- Mg4BeS5 (space group I-4m2, tetragonal): r²SCAN hole mass (harmonic mean over directions) 0.835 m_e
- InAsO4 (space group Cmmm): TASK hole mass (harmonic mean over directions) 1.551 m_e
- LaSi2TaO8 (space group I-4, tetragonal): r2SCAN+rVV10 hole mass (harmonic mean over directions) 1.193 m_e
- AgScO2 (space group P6_3/mmc, hexagonal), +1% biaxial strain in the (0001) plane, other dimensions held: vdW-DF-cx hole mass (harmonic mean over directions) 1.942 m_e, energy relative to the unstrained cell 2.318 meV/atom, mean in-plane stress, positive in tension 2.634 GPa
- HfScLaBaO6 (space group R3, rhombohedral): OFR2 hole mass (harmonic mean over directions) 2.087 m_e
- BiRb2CsF6 (space group R3, rhombohedral): GAM (remark: doubtful) hole mass (harmonic mean over directions) 3.641 m_e
- Cs2AsBr5 (space group I4mm, tetragonal): r2SCAN+D3(BJ) hole mass (harmonic mean over directions) 1.872 m_e
- Mg4SbPN6 (space group Cm): LAK hole mass (harmonic mean over directions) 1.464 m_e
- SnKBrI2 (space group P2_1/m, monoclinic): r2SCAN+rVV10 hole mass (harmonic mean over directions) 0.898 m_e, shear modulus (Hill average) 8.83 GPa, Young's modulus (Hill average) 22.34 GPa, Poisson's ratio (Hill average) 0.265
- BiCdRbBr3Cl3 (space group P1, triclinic): rev-vdW-DF2 (remark: doubtful) hole mass (harmonic mean over directions) 3.545 m_e
- TlRbO (space group R3m, rhombohedral): r2SCAN+D3(BJ)-ATM hole mass (harmonic mean over directions) 2.056 m_e
- SnRhZrLi (space group F-43m, cubic): BEEF-vdW (remark: doubtful) hole mass (harmonic mean over directions) 1.000 m_e
- Pb3Mg2S5 (space group R-3m, rhombohedral): PBEsol (remark: doubtful: the gap is so narrow that the bands may be inverted) hole mass (harmonic mean over directions) 0.238 m_e
- GeSb2S4 (space group R-3m, rhombohedral): r2SCAN+rVV10 (remark: doubtful) hole mass (harmonic mean over directions) 0.627 m_e
- Ba2SeS2 (space group Cmc21): PBEsol (remark: doubtful) hole mass (harmonic mean over directions) 0.546 m_e
- beta-SrCN2 (space group R-3m): LDA hole mass (harmonic mean over directions) 0.862 m_e